Calculations on orthorhombic Mg2ThS4 (Cmmm) with r2SCAN yield a density of 4.237 g cm⁻³, an average distance from each atom to its closest neighbor of 2.718 Å, a lattice parameter a of 7.432 Å, a lattice parameter b of 10.82 Å, a lattice parameter c of 3.984 Å and an average nearest-neighbor distance at the 6-coordinate Mg site of 2.718 Å.
With HSE06, we obtain for SrZn2PbTeSe3 (Pm) a density of 5.629 g cm⁻³, an average distance from each atom to its closest neighbor of 2.586 Å, a lattice parameter a of 7.267 Å, a lattice parameter b of 4.306 Å, a lattice parameter c of 7.449 Å and an interaxial angle β in the conventional cell of 90.05 degrees.